Within CCSD(T)//ωB97X-D3(BJ), the gas-phase dissociative ionization e⁻ + InH3(NCMe) → InH2(NCMe)⁺ + H + 2 e⁻ (NCMe: acetonitrile) (remark: not checked against measurements) is found to have a thermodynamic energy threshold E_thr at 0 K of 8.51 eV. Within HISS + one-dimensional multiphonon theory with HSE06 coupling, the point defect Lu_Hf in monoclinic HfO2 in P2_1/c (μ_tot(q = +1) = 2 μB, μ_tot(q = 0) = 1 μB) (remark: the same atoms are lower as another defect; the host also self-traps holes; from an extrapolated curve; near or past the s-wave limit, so it only shows fast capture; such values missed their lab check badly, and real capture can be far faster) is found to have a direct non-radiative multiphonon capture cross-section for holes at room temperature, defect initially in charge state 0 of 4.4e-15 cm². Within scalar-relativistic MP2, an isolated pair of neutral Y and Cs atoms (lowest electronic state found, relative to the separate atoms) (remark: not checked against measurements) is found to have an energy relative to the separated atoms at R = 0.35 Å of 8319.9 eV, an energy relative to the separated atoms at R = 0.4 Å of 5705.8 eV, an energy relative to the separated atoms at R = 0.45 Å of 4092.6 eV, an energy relative to the separated atoms at R = 0.5 Å of 3047.2 eV, an energy relative to the separated atoms at R = 0.6 Å of 1768.8 eV and an energy relative to the separated atoms at R = 0.7 Å of 1042.0 eV. nickel impurity at the Σ5 (210)[001] symmetric tilt boundary in fcc rhodium (substitutional (Rh replaced), solute loading 6.19 atoms per nm²) was studied in r2SCAN (remark: the solute changed the boundary's structure; the functionals differ on the solute's moment), where its Ni dopant magnetic moment equals 0.76 μ_B. Within optB88-vdW//rev-vdW-DF2, H loss from H2O* to give OH* and H* on the Si-terminated (112) facet of tetragonal-phase MoSi2 already carrying 14.5 O adatoms per nm² (periodic surface cell of 1.24 square nanometres) (remark: not checked against measurements; the surface itself rearranges; the layer rearranges into a lower form than its reference; the layer has a lower arrangement that the search missed; may include a further rebuilding of the surface) is found to have an energy of reaction with all species adsorbed separately of -0.53 eV. Within PBEsol, the jump of one host Al atom into a neighboring Al vacancy in Al3Ir in P63/mmc (2.8 Å jump with fractional vector 0.67, 0.33, -0.17, from the 2b Al site to the 4f Al site) (remark: not checked against measurements; the lattice has imaginary phonons in one or more functionals; the jump passes through an intermediate minimum) is found to have an energy barrier Eb of 0.87 eV and a saddle-point energy relative to the final state of the forward jump of 0.01 eV. Within LC-ωPBE-D3(BJ)/SMD//B3LYP-D4, the aqueous cleavage of the In-P bond of InCl2(H2O)-PH2 (a cluster model of InP) by H3PO4 (3 further explicit waters, etchant at 1 mol/L, a path on which the metal first binds the new group) (remark: this method missed its lab check; includes the metal's uptake of water; the metal may hold too few waters) is found to have a relative Gibbs energy of the pre-reactive complex (25 °C, separated reactants as zero) of 13.4 kJ/mol, a Gibbs free energy change at 25 °C from the separated reactants to transition state 1 (In-O bond-forming step) of 31.6 kJ/mol, a Gibbs free energy at 25 °C of intermediate Int1 (after the metal binds a new ligand other than water, before bond cleavage) referenced to the infinitely separated reactants of -9.3 kJ/mol, a Gibbs free energy of TS2 (2 H transfers) relative to the separated reactants at 25 °C of 35.5 kJ/mol, a second-intermediate free energy referenced to the free reactants (bond not yet broken, entering group other than water bonded to the metal, 25 °C) of -21.8 kJ/mol and a TS3 free energy vs. free reactants (In-P bond rupture, 25 °C) of 6.2 kJ/mol. Within r2SCAN + one-dimensional multiphonon theory with HSE06 coupling, the point defect Rh_Si in β-Si3N4 (μ_tot(q = -3) = 0 μB, μ_tot(q = -4) = 1 μB) (remark: one charge is never the lowest (negative U); the spin is unsure; an unsure charge correction; the repulsion is overstated; such values missed their lab check badly, and real capture can be far faster) is found to have a direct multiphonon-emission cross section for conduction-band electron capture at room temperature, q = -3 of 6.1e-23 cm². Within PBE0-D3(BJ)//ωB97X-D3(BJ), gaseous CoOF2 (name: difluorooxocobalt) (remark: not checked against measurements; lacks the spin-orbit correction) is found to have an AIE of 11.76 eV. The point defect Co_Si in 3C-SiC was studied in r2SCAN with HSE06 band edges (remark: this method missed its lab check), where its highest stable defect charge state equals 1 e and its q_min (lowest stable charge state) equals -1 e. P42/nmc-phase HfO2 with 6.25% La and 3.12% Ce cation substitution, compensated by vacancies on 1.56% of the O sites (fully relaxed Hf29La2CeO63 supercell, one special quasi-random structure) was studied in PBEsol (remark: the same calculation in r2SCAN+rVV10 missed its lab check; the tetragonal cell is distorted, and is tetragonal only on average), where its total energy difference with respect to the polar Pca2_1 polymorph equals 4.8 meV per formula unit. the gas-phase dissociative ionization e⁻ + AsCl2(NHMe) → AsCl(NHMe) + Cl⁺ + 2 e⁻ was studied in B2GP-PLYP-D3(BJ)//ωB97X-D3(BJ) (remark: not checked against measurements), where its thermodynamic energy threshold E_thr at 0 K equals 16.17 eV. Within rev-vdW-DF2, Ni2B in I4/mcm is found to have a top of the phonon spectrum, neglecting LO/TO splitting of 540 cm⁻¹, a phonon zero-point energy of 0.054 eV/atom and a vibrational entropy S_vib(298 K), per mol f.u. of 64.9 J/(mol K). A full inhibitor layer of bis(dimethylamino)dimethylsilane (bound by SiMe2(NMe2)2 → SiC4H12N* + C2H6N*) on bare C54-TiSi2(001) slab (1.57 nm² supercell, coverage of 1.3 molecules/nm²) was studied in r2SCAN+rVV10 (remark: the slab has a lower form), where its mean length of the Si-Si bonds to the surface equals 2.34 Å, its mean N–Ti bond distance between adsorbate and surface equals 2.30 Å, its average Bader partial charge of the largest surface-bound fragment of a molecule equals -0.30 e and its supercell dipole moment change from the uninhibited surface, positive when the positive end points to the vacuum equals 0.78 e Å. Within PBEsol on rescaled r2SCAN geometries, interstitial H in Zr in P63/mmc (most stable site, H taken from H2 gas) is found to have a solution energy without ZPE correction of -0.57 eV and a solution energy including r2SCAN zero-point energy of -0.55 eV. Within HSE06+D3(BJ), an S vacancy near the a-HfO2/monolayer-WS2 interface (1.5 Å into monolayer WS2 from interface 2, site bonded to 3 W) (remark: one site in one model; this method missed its lab check) is found to have a vertical level above valence band of monolayer WS2 (charge 0 to -1) of 1.78 eV, an E_relax after vertical transition (0 → -1) of 0.25 eV, a vertical level above valence band of monolayer WS2 (charge -1 to 0) of 1.30 eV, an E_relax after vertical transition (-1 → 0) of 0.23 eV and a configuration-coordinate difference ΔQ between the 0 and -1 charge states of 5.9 amu^½ Å.